Calculations on Au6PdBa2Si [R-3m, rhombohedral] with DFT-r2SCAN yield a ρ × λ (worst axis) of 31.5 ×10⁻¹⁶ Ω m². Calculations on Ru3V2Zr [P4/mmm, tetragonal] with DFT-r2SCAN yield a ρ × λ (worst axis) of 16.4 ×10⁻¹⁶ Ω m². With r2SCAN+rVV10, we obtain for TaV2Te6 [C2/m] a ρ × λ (worst axis) of 177 ×10⁻¹⁶ Ω m². With DFT-r2SCAN, we obtain for GaPd5Mg4 [P4/mmm, tetragonal] a ρ × λ (worst axis) of 11.7 ×10⁻¹⁶ Ω m². With DFT-r2SCAN, we obtain for Al8Mg3Y [P3m1, trigonal] a ρ × λ (worst axis) of 26.3 ×10⁻¹⁶ Ω m². Calculations on SrY4Pd5 [P4/mmm] with DFT-r2SCAN yield a ρ × λ (worst axis) of 17.9 ×10⁻¹⁶ Ω m². With DFT-r2SCAN, we obtain for AuNiSr3 [C2/m, monoclinic] a ρ × λ (worst axis) of 43.6 ×10⁻¹⁶ Ω m² and a transport spin polarization of 8 %. Calculations on GaBa4Ge3 [Pmm2, orthorhombic] with DFT-r2SCAN yield a ρ × λ (worst axis) of 358 ×10⁻¹⁶ Ω m² and a transport spin polarization of 3 %. Calculations on PdNbTi2 [P4/mmm, tetragonal] with DFT-r2SCAN yield a ρ × λ (worst axis) of 15.0 ×10⁻¹⁶ Ω m². Calculations on Sn2CuPtLa [P4/nmm, tetragonal] with DFT-r2SCAN yield a ρ × λ (worst axis) of 24.1 ×10⁻¹⁶ Ω m². With DFT-r2SCAN, we obtain for Ti3PdZn2 [P4mm] a ρ × λ (worst axis) of 111 ×10⁻¹⁶ Ω m² and a transport spin polarization of -19 %. Calculations on BiAl2Sc5 [I4/mcm, tetragonal] with DFT-r2SCAN yield a ρ × λ (worst axis) of 35.5 ×10⁻¹⁶ Ω m². Calculations on Au8Ag3Sr [R3m, rhombohedral] with DFT-r2SCAN yield a ρ × λ (worst axis) of 21.0 ×10⁻¹⁶ Ω m². With DFT-r2SCAN, we obtain for Sc2PO [R-3m, rhombohedral] a ρ × λ (worst axis) of 15.3 ×10⁻¹⁶ Ω m². Calculations on Al4Au3Ca2Ge [P-4m2, tetragonal] with DFT-r2SCAN yield a ρ × λ (worst axis) of 28.1 ×10⁻¹⁶ Ω m². With DFT-r2SCAN, we obtain for MgSc3N [C2/m, monoclinic] a ρ × λ (worst axis) of 71.5 ×10⁻¹⁶ Ω m² and a transport spin polarization of -2 %. Calculations on Al2Zn2La [I4/mmm, tetragonal] with DFT-r2SCAN yield a ρ × λ (worst axis) of 22.7 ×10⁻¹⁶ Ω m². Calculations on Au4YGe2 [Cmmm, orthorhombic] with DFT-r2SCAN yield a ρ × λ (worst axis) of 15.5 ×10⁻¹⁶ Ω m². With DFT-r2SCAN, we obtain for RhRu2 [Cmcm, orthorhombic] a ρ × λ (worst axis) of 13.1 ×10⁻¹⁶ Ω m². Calculations on Zn8MgSr3 [R3m, rhombohedral] with DFT-r2SCAN yield a ρ × λ (worst axis) of 19.1 ×10⁻¹⁶ Ω m². With DFT-r2SCAN, we obtain for K2Mg5In3 [I4/mmm] a ρ × λ (worst axis) of 336 ×10⁻¹⁶ Ω m². Calculations on ordered CaNi2Sn0.5Ge1.5 [P-4m2, tetragonal] with DFT-r2SCAN yield a ρ × λ (worst axis) of 29.3 ×10⁻¹⁶ Ω m². With DFT-r2SCAN, we obtain for SnPt6Rh2 [P42/mnm, tetragonal] a ρ × λ (worst axis) of 9.66 ×10⁻¹⁶ Ω m². With DFT-r2SCAN, we obtain for La2MgCu4Zn3 [P-4m2] a ρ × λ (worst axis) of 17.0 ×10⁻¹⁶ Ω m². With DFT-r2SCAN, we obtain for CoSn4Bi [C2/c] a ρ × λ (worst axis) of 31.2 ×10⁻¹⁶ Ω m² and a transport spin polarization of 30 %. Calculations on BaNi2Ge [R-3m] with DFT-r2SCAN yield a ρ × λ (worst axis) of 70.2 ×10⁻¹⁶ Ω m². Calculations on ZnMg4Y [Pmma, orthorhombic] with DFT-r2SCAN yield a ρ × λ (worst axis) of 27.0 ×10⁻¹⁶ Ω m². With DFT-r2SCAN, we obtain for AlCuMg [Amm2, orthorhombic] a ρ × λ (worst axis) of 20.1 ×10⁻¹⁶ Ω m². With DFT-r2SCAN, we obtain for PaAgSbN [P4/nmm] a ρ × λ (worst axis) of 418 ×10⁻¹⁶ Ω m². Calculations on Nb2AuAgS4 [P-3m1, trigonal] with DFT-r2SCAN yield a ρ × λ (worst axis) of 384 ×10⁻¹⁶ Ω m². With DFT-r2SCAN, we obtain for FeLa2C4 [Ibam, orthorhombic] a ρ × λ (worst axis) of 88.2 ×10⁻¹⁶ Ω m². Calculations on Ir3VHf4 [I4/mmm, tetragonal] with DFT-r2SCAN yield a ρ × λ (worst axis) of 27.3 ×10⁻¹⁶ Ω m² and a transport spin polarization of 35 %.